First-principles data

Calculations on the aqueous cleavage of the Si-C bond of Si(OH)3-CH3 (a cluster model of a low-k organosilicate) by F⁻ (1 further explicit water, etchant at 1 mol/L, associative path) with DLPNO-CCSD(T)/CBS//B3LYP-D4 plus ωB97M-V/SMD solvation (remark: this method missed its lab check; the change with temperature is unreliable; B3LYP-D4 and ωB97M-V disagree, so the saddle may be misplaced; with so few waters the barrier may be far off) yield a log10 k (Eyring, per bond, k in s⁻¹, 80 °C, 1 M etchant) of -7.0. With r2SCAN-D4//ωB97X-D3(BJ), we obtain for the gas-phase reaction Hf(CH3CH(CH3)O)4 + SiH3NHSiH3 → Hf(CH3CH(CH3)O)3(N(SiH3)2) + CH3CH(CH3)OH (second reactant: a molecular model of an imide bridge; surface modeled: silicon nitride) (remark: not checked against measurements) a ΔH$_r$(T = 298 K) of 38.8 kJ/mol.